[rev-vdW-DF2] TiSi(210) slab with one Ge atom substituted at the Ti site 5.1 Å below its Si/Ti-terminated surface, a > c > b: vertical offset of Ge above the highest atoms of the clean substrate = -5.27 Å, shift of Ge from its lattice site = 0.34 Å, distance between Ge and the closest Si atom = 2.41 Å, Bader net atomic charge Q(Ge) = -0.08 e, maximum host-atom displacement Δr_max = 0.18 Å